Simulation summary

crystal  symmetry  case  method  remark  result
B2NAs  Pm  -  DFT (PBEsol)  -  density of states within about 0.4 eV of the Fermi energy 0.138 states/eV per atom
VNiSi  #216  -  r2SCAN meta-GGA  doubtful  density of states within about 0.4 eV of the Fermi energy 0.840 states/eV per atom; spin polarization near the Fermi level 88.38 %
ordered W0.5Mo0.5C  #164  -  DFT-LDA  -  density of states within about 0.4 eV of the Fermi energy 0.308 states/eV per atom
ordered In0.5Ga0.5Te  #166  Sn_Ga defect, substituted fraction x = 1/7  DFT (PBE)  -  density of states within about 0.4 eV of the Fermi energy 0.445 states/eV per atom
HfNi2Si2  #139  Ga_Si defect, 25% Ga-doped, under -1.6% (001) epitaxial strain  DFT (PBE)  -  density of states within about 0.4 eV of the Fermi energy 0.624 states/eV per atom
WSn3S8  #166  V_S^{×} defect (next to 3 Sn), calculated in a cell of 24 atoms  DFT (PBE)  doubtful: the average over energy may be far from the value at the Fermi level itself, and can even change the other way  density of states within about 0.4 eV of the Fermi energy 0.063 states/eV per atom
Fe3CoPd4Ni4  #25  Mn_Fe defect (next to 4 Co, 4 Ni and 4 Pd), 16.7% Mn-doped  r2SCAN meta-GGA  -  density of states within about 0.4 eV of the Fermi energy 0.579 states/eV per atom; spin polarization near the Fermi level -55.45 %; M_tot per cell 32.18 Bohr magnetons; highest spin moment of any atom 3.731 Bohr magnetons
Fe4Co3Ni  #139  -  r2SCAN meta-GGA  -  density of states within about 0.4 eV of the Fermi energy 0.667 states/eV per atom; spin polarization near the Fermi level -59.97 %; highest spin moment of any atom 3.103 Bohr magnetons
ordered PbGe0.5Sn0.5  #160  Sb_Ge defect, 14.3% Sb-doped  rSCAN  -  density of states within about 0.4 eV of the Fermi energy 0.201 states/eV per atom
Si2CGe  P3m1  B substituting for C (site 2 of 2), 25% B  DFT (PBEsol)  -  density of states within about 0.4 eV of the Fermi energy 0.153 states/eV per atom
fcc iridium  -  V_Ir^{×} defect, calculated in a cell of 36 atoms  AM05  -  density of states within about 0.4 eV of the Fermi energy 1.007 states/eV per atom
Ti3Co3GeSi2  #157  Ge_Si^{×} defect, calculated in a cell of 27 atoms  r2SCAN meta-GGA  -  density of states within about 0.4 eV of the Fermi energy 0.654 states/eV per atom
Ag3Au2CuSn6  #148  -  optB88-vdW  -  density of states within about 0.4 eV of the Fermi energy 0.373 states/eV per atom
rhombohedral nickel(II) sulfide  -  -  RPBE  -  density of states within about 0.4 eV of the Fermi energy 0.507 states/eV per atom
tungsten carbide  #71  O_C defect, (110)-oriented, in-plane biaxial strain of -1.5%, 1 of 16 sites doped  r2SCAN meta-GGA  -  density of states within about 0.4 eV of the Fermi energy 0.487 states/eV per atom
NbWCN  #51  Mo_W defect, 25% Mo-doped  DFT (PBE)  -  density of states within about 0.4 eV of the Fermi energy 0.269 states/eV per atom